compound; space group; case; method; remark; result
tetragonal HfO2; -; biaxially strained by +0.75% in the (001) plane; PET-OMAD-S (machine-learned potential); -; wavenumber of the lowest-lying optical phonon at the Brillouin zone centre (negative if imaginary) 77.11 cm^-1
Ta2TiCN2; Cm, no. 8; -; DFT (PBE); -; mean bond length between the Ti site and its 6 nearest neighbours 2.161 Å
Ge5Si9; R3m, no. 160; biaxially strained by -1% in the (10-10) plane; PET-MAD-S 1.6 (machine-learned potential); -; "ΔE vs. the undeformed cell 2.251 meV atom⁻¹; mean in-plane stress σ∥ (positive = tensile) -1.738 GPa"
Na3AsS3; R3c, no. 161; -; SevenNet-0 (machine-learned potential); -; "elastic constant C44 10.23 GPa; Poisson's ratio (Hill) 0.302; vL (polycrystal) 3.608 km s⁻¹; polycrystalline transverse sound velocity 1.922 km s⁻¹; θD from the mean sound velocity 223.9 K"
PbHg5Se6; P3m1; -; HSE06+D3(BJ); -; theoretical Eg (direct) 0.436 eV
Ti2TaAg3; P4/mmm; -; rSCAN; -; near-Fermi-level density of states (DOS, window half-width ≈ 0.2 eV) 0.950 states/eV per atom
MnNiSSe; Pmc2_1, no. 26; -; DFT (LDA); -; enthalpy of formation -0.39 eV atom⁻¹
barium strontium hafnium oxide BaSrHf2O6; P4/mmm, no. 123; strained +3% in shear between [110] and [001]; GLLB-SC; doubtful; directionally averaged hole effective mass (harmonic mean) 1.459 mₑ
Al13Os4; C2/m; +1.5% uniaxial strain along [100], other dimensions held; DFT (PBE); -; "near-Fermi-level density of states (DOS, window half-width ≈ 0.4 eV) 0.252 states/eV per atom; ΔE vs. the undeformed cell 2.743 meV atom⁻¹; uniaxial normal stress (compression negative) 3.687 GPa"
manganese palladium titanium oxide MnPdTi2O6; R3, no. 146; -; DFT (PBE); -; largest local spin magnetic moment μ_spin 3.972 μ_B
iron nickel silicide Fe3Ni3Si2; Pmmm, no. 47; biaxially strained by +1% in the (100) plane; DFT (PBEsol); -; net magnetization 0.80 Bohr magnetons per atom
SnGe3Si2N8; Pm, no. 6; biaxially strained by -0.5% in the (010) plane; DFT (PBE); -; "distance from germanium to the furthest atom in its first coordination sphere 1.884 Å; ε⊥ (normal to the (010) plane) 0.208 %"
HfZrSi4N8; Pm, no. 6; -; r2SCAN+rVV10; -; theoretical Eg (direct) 2.650 eV
SiZrCN; P4/mmm, no. 123; -; AM05; -; mean atomic volume 11.0 A^3/atom
ordered Ni2Ge0.25Si0.75; Pm, no. 6; -; DFT (PBE); -; "smallest first-neighbour distance of nickel 2.289 Å; distance from nickel to the furthest atom in its first coordination sphere 2.821 Å"
WMo; Pmmm; -; DFT (PBEsol); -; near-Fermi-level density of states (DOS, window half-width ≈ 0.2 eV) 0.528 states/eV per atom